First-principles data

* interstitial O2 molecule in a-GaZnO with Ga:Zn = 1:2, charge 0, as a triplet O2 molecule, with O bonded to no metal, and O bonded to Zn at 2.49 Å: DFT-r2SCAN (remark: a learned potential made the glass) bond distance R_O–O 1.207 Å, highest harmonic frequency from a partial Hessian of the defect atoms only 1567 1/cm, Bader charge averaged over those O atoms -0.03 e